- NbUCsO6 (P2_1/c): r²SCAN+U calculated min. direct gap 2.90 eV
- AuNa2As (Cmcm): HSEsol calculated min. direct gap 0.73 eV, crystallographic density D_x 5.96 g/cm3, energy above the lowest-energy combination of other phases -71 meV per atom
- CaSiF6 (Cmc21): HSE calculated min. direct gap 10.20 eV
- TlNO2 (Amm2): HSE calculated min. direct gap 3.18 eV
- Fe3O3(BO3) (P63/m): r²SCAN calculated min. direct gap 1.89 eV
- Si (C2221), no spin: GGA-PBE calculated min. direct gap 0.67 eV; vs measured: Si (phase not stated): smallest direct gap = 3.4 eV (4 K)
- InZnYS4 (Imma): HSE calculated min. direct gap 1.62 eV
- CsH (Pm-3m): HSE calculated min. direct gap 3.65 eV; vs measured: CsH (Fm-3m): band gap = 4.4 eV (at zero pressure)